DFT results

| Compound | System | Method | Electron affinity [eV] |
|---|---|---|---|
| ZrSiN2F2 | (010) film, about 7 Å thick (on the ordered crystal's own axes), with Cl for the outermost F | DFT-LDA | 3.2 |
| diamond (C) | (1 1 0) surface, 18.9 Å film, hydrogen-capped | DFT (PBEsol) | 1.0 |